Calculated properties

We ran r²SCAN-D4//PBE0-D3(BJ) on the gas-phase reaction GaCl2(NEt2) → GaCl(NEt2) + Cl (remark: not checked against measurements) and found that its bond dissociation enthalpy at 298 K is 415.3 kJ/mol.

We ran CCSD(T)//PBE0-D3(BJ) on the gas-phase reaction Se(tBu)Cl → SeCl + tBu and found that its bond dissociation enthalpy at 298 K is 258.5 kJ/mol.

When the gas-phase reaction SnCl(NMe2)3 → Sn(NMe2)3 + Cl is calculated with ωB97M-V//PBE0-D3(BJ), the bond dissociation enthalpy at 298 K is 378.7 kJ/mol, the Gibbs energy of reaction at 298 K and 1 bar is 338 kJ/mol, the Gibbs energy of reaction at 500 K and 1 bar is 309 kJ/mol and the Gibbs energy of reaction at 700 K and 1 bar is 279 kJ/mol.

When the gas-phase reaction Mo(CO)5(py) → Mo(CO)5 + pyridine (py: pyridine) is calculated with r²SCAN-D4//PBE0-D3(BJ) (remark: this method missed its lab check), the bond dissociation enthalpy at 298 K is 139.0 kJ/mol.